Computed values

| Compound | Space group | Case | Theory | Result |
|---|---|---|---|---|
| SnGe | P63mc | (11-20) surface, 8.6 Å film, hydrogen-capped | PW91 | surface energy relative to the bulk and H2 molecules 0.308 J/m² |
| BiNbLi₂O₆ | R-3 | - | GGA-PBEsol | bulk modulus 128 GPa |
| Al₂CuPt(001) surface | P2₁ | film thickness 9.6 Å | GGA-PBEsol | density of states within about 0.2 eV of the Fermi level 0.319 states/eV per atom |
| In₃Al₃Ni₂ | P2/m | - | vdW-DF-cx | volume 18 Å³/atom |